Calculated properties

[a fit to the RPA's screening (on r2SCAN's bands)] GeIn2N4Zn (Pna21): screening parameter μ = 1.35 Å⁻¹
[a fit to the RPA's screening (on r2SCAN's bands)] Al4InN5 (I-4): screening parameter μ = 1.38 Å⁻¹
[a fit to the RPA's screening (on r2SCAN's bands)] open-framework Si (Si24) (Cmcm): screening parameter μ = 1.18 Å⁻¹
[a fit to the RPA's screening (on r2SCAN's bands)] Ag3O4S (Fm-3m): screening parameter μ = 1.42 Å⁻¹
[a fit to the RPA's screening (on r2SCAN's bands)] InMg11S4Se8 (P1): screening parameter μ = 1.15 Å⁻¹
[a fit to the RPA's screening (on r2SCAN's bands)] Ba2HHfLuO5 (Cmcm): screening parameter μ = 1.39 Å⁻¹
[a fit to the RPA's screening (on r2SCAN's bands)] TbAgSe2 (Pnma): screening parameter μ = 1.24 Å⁻¹
[a fit to the RPA's screening (on r2SCAN's bands)] Sr3MgCdAs2Se2 (P63mc): screening parameter μ = 1.18 Å⁻¹
[a fit to the RPA's screening (on r2SCAN's bands)] GeHfNa2O5 (P4/nmm): screening parameter μ = 1.36 Å⁻¹
[a fit to the RPA's screening (on r2SCAN's bands)] N4Zn2 (Pna21): screening parameter μ = 1.34 Å⁻¹
[a fit to the RPA's screening (on r2SCAN's bands)] Li3Ca2PN4 (C2/m): screening parameter μ = 1.36 Å⁻¹
[a fit to the RPA's screening (on r2SCAN's bands)] Ba5SrMg2Si4O16 (P2/c): screening parameter μ = 1.39 Å⁻¹
[a fit to the RPA's screening (on r2SCAN's bands)] rock-salt OSr (Fm-3m): screening parameter μ = 1.39 Å⁻¹
[a fit to the RPA's screening (on r2SCAN's bands)] CO2 (R-3c): screening parameter μ = 1.42 Å⁻¹
[a fit to the RPA's screening (on r2SCAN's bands)] BBe2F2O3Rb (R32): screening parameter μ = 1.43 Å⁻¹
[a fit to the RPA's screening (on r2SCAN's bands)] Li9N5W (I-4): screening parameter μ = 1.29 Å⁻¹